First-principles data

Sn₂CdMgAs₄ (I4̄, no. 82) / GGA-PBEsol (remark: doubtful: the gap is so narrow that the bands may be crossed or inverted) / calculated band gap 0.05 eV
MnMg₄Se₂Te₃ (Imm2, no. 44), on the lattice of Cd4MnSe2Te3 / GGA-PBEsol (remark: without LO-TO splitting) / top optical phonon 286 cm-1
hcp Cd, -2.25% uniaxial strain along [11-20] / r²SCAN (remark: doubtful: the k-mesh, or the interpolation on it, may be too coarse) / energy relative to the unstrained cell -1.172 meV/atom / uniaxial stress, positive in tension -0.994 GPa
In₂Ir (P4/mmm, no. 123) / AM05 (remark: without LO-TO splitting) / top optical phonon 203 cm-1
NbLaBa₂O₆ (C2/m, no. 12), -1% uniaxial strain along [100] / HSE / calculated band gap 4.62 eV
SiC (P3m1), -3% uniaxial strain along [11-20] / HSE / lowest optical phonon at the zone centre (negative if imaginary) 167.7 cm⁻¹
Ca₂KRbAs₂ (P4mm, no. 99) / GGA-PBEsol / mean electron mass 0.23 m_e
InSc₂LuN₄ (P4/mmm, no. 123) / r²SCAN (remark: doubtful) / hole mass (harmonic mean over directions) 0.277 m_e
SnGe (Cm, no. 8) / HSE / density of states within about 0.2 eV of the Fermi level 0.046 states/eV per atom
Ga₂Au₂CaSr (P3̄m1, no. 164) / HSE (remark: without LO-TO splitting) / top optical phonon 205 cm-1
Sc4PdHg (P4/mmm) / SevenNet-l3i5 (machine-learned potential) / bulk modulus 64 GPa
PdCaBa (P2₁/m, no. 11) / HSE / volume 38.4 Å³/atom